First-principles data

formula & symmetry & theory & bulk modulus K [GPa] \\
\hline
BaHf$_{2}$Sn$_{4}$ & I4/mmm & r2SCAN & 70 \\
ordered Mg$_{0.2}$Cd$_{0.8}$Cu & P4/m & r2SCAN & 98 \\
MnP-type PdGe & Pnma & r2SCAN & 137 \\
NaBe$_{2}$Bi$_{2}$ & I4/mmm & r2SCAN & 32 \\
YTiN$_{2}$ & R$\bar{3}$m & r2SCAN & 221 \\
FeGaF₅ & C2/m & r2SCAN+U & 52 \\
MgGa$_{2}$GeN$_{4}$ & Cmc2$_{1}$ & r2SCAN & 179 \\
Gd$_{3}$LuGe$_{4}$O$_{14}$ & R$\bar{3}$m & r2SCAN & 214 \\